Simulation summary

MACE-MPA-0 (machine-learned potential) run on Ti6Rh7Al16 (space group Fm-3m), Cd incorporated on the Al sublattice (Cd_Al) (9-fold site), 1 in every 16 substituted finished: ΔE_sub = 1.89 eV
r²SCAN run on dinickel boride (space group I4/mcm), Rh incorporated on the Ni sublattice (Rh_Ni), 1 in every 16 substituted finished: ΔE_sub = 0.32 eV
LDA run on MgPtSn (space group P-62m), Ni substituting for Pt (next to 3 Mg and 6 Sn), 1 in 9 finished: density of states N(E) averaged over approximately E_F ± 0.4 eV = 0.352 states/eV per atom
r2SCAN+SOC run on ScTaCr4 (space group F-43m), Zr incorporated on the Sc sublattice (Zr_Sc), 1 in every 4 substituted finished: ΔE_sub = -0.40 eV
TPSS run on Ca2MgPAs (space group Cmc21), neutral As-on-P antisite (As_P), 30-atom host supercell, chemical potentials taken from the elemental phases (remark: doubtful: it includes the strain energy of another functional's geometry) finished: E_f = 0.09 eV
HSE run on V3W3Mo (space group P-1), (001) facet, 12.1 Å thick layer finished: density of states N(E) averaged over approximately E_F ± 0.2 eV = 0.534 states/eV per atom
GGA-PBEsol run on WRu5Si4 (space group P4/mmm) finished: ΔH_f = -0.59 eV/atom
HSE run on In9GaSn2 (space group P4/mmm), neutral Ga interstitial, 24-atom cell, from the pure elements (remark: doubtful: it includes the strain energy of another functional's geometry) finished: E_f = 0.58 eV
GGA-PBEsol run on Ba3Si2As4 (space group C2/c), Sb incorporated on the As sublattice (Sb_As) (next to 2 Si), 1 in every 16 substituted finished: ΔE_sub = 0.55 eV
HSE run on Ca2LaTaO6 (space group C2/m), (010) facet, 8.8 Å thick layer (remark: doubtful: the cells may differ in a second way, such as a distortion that only some of them made, so their differences needn't come from the stated change) finished: γ_surf = 1.33 J/m^2
r²SCAN run on Ir2PdGa3 (space group P4/mmm), (110) surface, 8.2 Å film finished: γ_surf = 1.48 J/m^2
GGA-PBEsol run on ordered In0.6Ga0.4P (space group C2) (remark: without LO-TO splitting) finished: highest phonon wavenumber at q = 0 (without LO–TO splitting) = 360 cm^-1